Simulation summary

Crystal; System; Functional; Remark; Workfunction [eV]
MoNbS4; atomically thin sheet; DFT-PBEsol; -; 6.06
SeTeTi; atomically thin sheet, in the MoSeTe lattice; RPBE; doubtful; 4.74
SeSnTe; atomically thin sheet, biaxially strained in plane by +2.4%; DFT (LDA); doubtful; 5.39
HfTaSe4; sheet, -3% biaxial strain in its plane; PBEsol+SOC; -; 4.85